First-principles data

1. Ca3SnTe4 in P4/mmm: r2SCAN + spin-orbit coupling spin-orbit-induced spin splitting in the valence band 0.00 meV, valence-band spin-splitting constant 0.00 eV Å, spin-orbit-induced spin splitting in the conduction band 0.00 meV, spin-splitting strength α in the conduction band 0.00 eV Å
2. Y3AsS2 in Immm: DFT-r2SCAN avg. Bader vol. (Y) 15.4 Å³, avg. Bader vol. (As) 32.0 Å³, avg. Bader vol. (S) 27.9 Å³